Computed values

Calculations on MnFeCoNi (space group #216) with DFT-r2SCAN yield a first-step gravimetric F2 capacity of 11.1 %.